Computed values

HSE06 run on cubic Ba2CaOsO6 [Fm-3m], substitutional nitrogen impurity at the oxygen site (N(O)), with 16.7% nitrogen finished: total magnetization of the cell = 1 μB, maximum site-projected spin moment = 0.776 μB
MACE-MPA-0+D3(BJ) (machine-learned potential) run on trigonal Hf2ZrSe6 [P-3m1], substitutional tantalum impurity at the zirconium site (Ta(Zr)), site fraction 1/4 finished: ΔE_sub = 1.64 eV